Simulation summary

Within r2SCAN+rVV10, Cr substituting for Mo in Ti2MoPd (P4/mmm) (1 in 8) is found to have a substitution energy E<sub>sub</sub> of 0.61 eV.
FeNi2O4 (Fd-3m) was studied in PBEsol (remark: doubtful: two programs disagree under PBEsol), where its formation energy equals -0.93 eV per atom.
MgSiO<sub>3</sub> post-perovskite (Cmcm, orthorhombic) was studied in LMBJ, where its calculated largest energy gap near the Fermi level equals 7.100 eV and its calculated energy gap between occupied and unoccupied states equals 7.100 eV. Experiment gives MgSiO3 (enstatite, Pbca) a band gap of 8.8 eV (300 K, normal-incidence specular reflectance).
Within r2SCAN+SOC, the (11-20) surface of RbAlSbH (R3m) (4.4 Å film) is found to have an ionization potential (IP) of 3.73 eV.
Within r2SCAN, the (100) BaSn<sub>2</sub>O<sub>3</sub> surface (Imma, orthorhombic) (9.2 Å thick film) is found to have an avg. NN distance r<sub>NN</sub> of 2.148 angstrom, a vertical distance between the film's topmost and bottommost nuclei of 8.880 angstrom and a closest atom–atom distance of 1.996 angstrom.
Ga substituting for Zn (site 2 of 2) in Cs2Zn3S4 (Ibam) (1 in 12) was studied in HSE06, where its calculated largest energy gap near the Fermi level equals 2.120 eV, its calculated energy gap between occupied and unoccupied states equals 0.887 eV, its total spin magnetic moment of the cell equals 1 μ_B and its maximum site-projected spin moment equals 0.262 μ_B.
Ga<sub>4</sub>Al<sub>4</sub>As<sub>6</sub>BiSb (Pm, monoclinic) was studied in PBEsol+D3(BJ) (remark: doubtful: it includes the strain energy of another functional's geometry), where its formation energy equals -0.17 eV per atom.
Within r2SCAN+D3(BJ)-ATM, neutral Va<sub>C</sub> in Ti<sub>3</sub>GaC (Cmmm, orthorhombic) (relative to the pure elements, supercell of 30 atoms) is found to have a defect formation energy of 2.66 eV.
Co5Pt3Ge4 (Pm) was studied in SOGGA, where its magnetic moment equals 0.38 Bohr magnetons per atom.
Within HSE06, Zr<sub>3</sub>Fe (P4/mmm, tetragonal) (remark: doubtful: it includes the strain energy of another functional's geometry) is found to have a formation energy of 0.12 eV per atom.
In<sub>Sn</sub> in Rh<sub>3</sub>Sn (Pm-3m, cubic) (sublattice concentration 1/8) was studied in r2SCAN+SOC, where its DOS near E<sub>F</sub> (about ±0.4 eV) equals 0.986 states/eV per atom.
Within HSE06, Si substituting for Ga (8-fold site) in Au8Ga3Sn2 (C2/m) (1 in 6) is found to have a DOS near E<sub>F</sub> (about ±0.4 eV) of 0.258 states/eV per atom.
Within HISS, ZrCu<sub>3</sub> (P6<sub>3</sub>/mmc, hexagonal) is found to have a DOS near E<sub>F</sub> (about ±0.2 eV) of 0.575 states/eV per atom.
ordered In<sub>0.75</sub>Ga<sub>0.25</sub>As<sub>0.875</sub>Sb<sub>0.125</sub> (Cm, monoclinic) was studied in r2SCAN, where its lattice parameter along the a axis equals 7.415 angstrom, its length of lattice vector b equals 4.282 angstrom and its unit cell dimension c equals 28.21 angstrom.
Si<sub>Al</sub> (site 5 of 6) in ordered In<sub>0.125</sub>Ga<sub>0.125</sub>Al<sub>0.75</sub>N (P3m1, trigonal) (16.7% Si doping) was studied in LDA (remark: doubtful), where its total spin magnetic moment of the cell equals 0.192 μ_B and its maximum site-projected spin moment equals 0.050 μ_B.
Neutral Ca<sub>Cu</sub> in Ca<sub>4</sub>IrCu (C2/c, monoclinic) (24-atom host supercell) was studied in HSE06, where its DOS near E<sub>F</sub> (about ±0.4 eV) equals 0.513 states/eV per atom.
Within r2SCAN, Zn<sub>Sn</sub> in Sr<sub>2</sub>SnO<sub>4</sub> (P4<sub>2</sub>/ncm, tetragonal) (sublattice concentration 1/4) is found to have a lattice parameter along the a axis of 5.710 angstrom, a unit cell dimension c of 12.55 angstrom, an avg. dopant–NN distance (6 neighbors) of 2.023 angstrom and a relative change in mean atomic volume of -1.806 %.
Within r2SCAN+D3(BJ), the (100) TiMoCu surface (P4/nmm, tetragonal) (7.8 Å thick film) is found to have a calculated energy gap of 0.00 eV.
CsRbAgAuSSe (P1, triclinic) was studied in PET-MAD-S 1.6 (machine-learned potential), where its ΔH<sub>mix</sub> relative to CsRbAg<sub>2</sub>SSe (Amm2) and CsRbAu<sub>2</sub>SSe (Amm2) equals -14.70 meV atom⁻¹.
the (11-20) Rh<sub>3</sub>Cu surface (R-3m, rhombohedral) (13.3 Å thick film) was studied in BEEF-vdW (remark: doubtful: it includes the strain energy of another functional's geometry), where its specific surface energy equals 2.19 J/m2.
Within HSE06, CuTe<sub>2</sub>Se<sub>2</sub> (P-1, triclinic) is found to have a DOS near E<sub>F</sub> (about ±0.4 eV) of 0.301 states/eV per atom.
Neutral Cu<sub>i</sub> in Mg<sub>2</sub>TiSiN<sub>4</sub> (Pmn2<sub>1</sub>, orthorhombic) (relative to the pure elements, supercell of 32 atoms) was studied in AM05 (remark: doubtful: it includes the strain energy of another functional's geometry), where its defect formation energy equals 4.31 eV.
V substituting for Ti in Ti2In (I4/mmm) (1 in 18) was studied in PBEsol, where its substitution energy E<sub>sub</sub> equals 0.54 eV.
Ba<sub>Y</sub> in thortveitite-type Y<sub>2</sub>Si<sub>2</sub>O<sub>7</sub> (sublattice concentration 1/6) was studied in r2SCAN, where its substitution energy E<sub>sub</sub> equals 4.93 eV.